Computed values

Ga2LiRh4Sc (space group R-3m) / r2SCAN / average volume per atom 13.8 Å^3/atom
CuSc7Zr8N16 (space group P-3m1) / r2SCAN / formation energy -1.96 eV per atom
GdBiV5O14(PO4) (space group P1) / r2SCAN / average volume per atom 15.1 Å^3/atom
HfTiSi3Se (space group Cmcm) / r2SCAN / calculated energy gap 0.00 eV
BeNi6Ta (space group Fm-3m) / r2SCAN / crystallographic density D_x 10.19 g/cc / energy relative to competing phases 90 meV per atom / E_coh 5.16 eV per atom / DOS at E_F 0.47 per eV per atom
CsCdAs (space group P63/mmc) / r2SCAN+rVV10 / lowest antisite pair formation energy 1.92 eV
CaLaTe2 (space group P4/mmm) / r2SCAN+rVV10 / magnetization M 0.00 μB/atom
Be8Hg30MgSe40Tc (space group P1) / r2SCAN+rVV10 (remark: the magnetic order is undecided) / largest atomic magnetic moment 3.23 μ_B / volume magnetization μ_0M 0.00 T / Fermi-level spin polarization magnitude 0.00 % / E(lowest non-FM order) − E(FM) -1 meV per magnetic atom
Bi2O5Zr (space group Pnma), (011) surface / r2SCAN / ionization potential (IP) 5.48 eV
Fe4ScTi (space group F-43m), (331) surface / r2SCAN / specific surface energy 2.48 J/m2
Al8Cu3GaO15 (space group P1) / r2SCAN / formation energy -2.71 eV per atom
C6CuN10Ti15 (space group Im-3m), non-spin-polarized / r2SCAN / calculated energy gap 0.00 eV
AsNi2Sn (space group Pbcm) / r2SCAN+rVV10 / crystallographic density D_x 8.49 g/cc / energy relative to competing phases 12 meV per atom / E_coh 4.39 eV per atom / DOS at E_F 0.54 per eV per atom
ZnIn2GeN4 (space group I-4) / DD-RSH-CAM with spin-orbit coupling / calculated energy gap 1.58 eV
AgIrY2 (space group Fm-3m) / r2SCAN / shear modulus 34 GPa / elastic modulus 93 GPa
F8H2K4Zn3 (space group I4/mmm) / r2SCAN / shear modulus 24 GPa / elastic modulus 62 GPa
BaCa2O7Ru2 (space group P4_2/mnm), (001) surface / r2SCAN (remark: on (001), with the saddle 1.04 eV below the gas) / r2SCAN E_act for surface dissociation of H2O (gas-phase initial state) 0.00 eV
NaInGe2N4 (space group Pc) / r2SCAN / shear modulus 73 GPa / elastic modulus 187 GPa
LaYAl2O6 (space group P21/m) / r2SCAN / shear modulus 123 GPa / elastic modulus 306 GPa
Ag3CdO4 (space group P-43n) / r2SCAN / shear modulus 17 GPa / elastic modulus 50 GPa
Mg30ZnFeO32 (space group P4/mmm) / r2SCAN+U / formation energy -2.95 eV per atom
B6N20Sr21 (space group P1), neutral missing N atom / r2SCAN / M_tot(with vacancy) − M_tot(pristine) 1 μ_B
Al2FeOs2Ti (space group Cmmm) / r2SCAN / largest atomic magnetic moment 2.28 μ_B / volume magnetization μ_0M 0.00 T / Fermi-level spin polarization magnitude 0.00 % / E(lowest non-FM order) − E(FM) -27 meV per magnetic atom
AsNiP (space group P2_13) / OFR2 / average volume per atom 14.5 Å^3/atom
β-HfS3Sr, H interstitial / r2SCAN, against HSE06's band edges / donor transition level below the conduction band minimum 0.17 eV / acceptor ionization energy 2.15 eV / trap depth of the deepest defect level, relative to the nearest band edge 0.17 eV
As3CuO12Sn2 (space group Cc) / r2SCAN / magnetization M 0.00 μB/atom
Lu4N17P3Si6 (space group Cm) / r2SCAN / average volume per atom 12.1 Å^3/atom
Ba5PtAuAl18 (space group P-1) / r2SCAN / magnetization M 0.00 μB/atom
Al2F2O4Si (space group Pnma), (210) surface / r2SCAN / specific surface energy 1.34 J/m2
AlCo2Mn2 (space group I4/mmm), (001) surface / r2SCAN / specific surface energy 1.48 J/m2
Ge2NTi2 (space group P6_3/mmc) / PBEsol / average volume per atom 13.7 Å^3/atom
kyawthuite (BiSbO4) (space group C2/c) / a fit to the RPA's screening (on r2SCAN's bands) / range-separation parameter μ 1.39 Å⁻¹